compound	theory	remark	adatom–Nb bond length (shortest) at the lowest-barrier diffusion transition state [Å]	transition-state height above the clean surface's topmost atom, for the lowest-barrier hop [Å]	net atomic charge from Bader analysis at the saddle of the easiest hop [e]	adatom local spin magnetic moment, magnitude, by Hirshfeld analysis at the saddle of the minimum-barrier hop [μB]
Mo adatom on a pseudomorphic monolayer of Nb on Mo(110)	r²SCAN+rVV10	the added element's arrangement is assumed	2.43	1.91	-0.41	1.04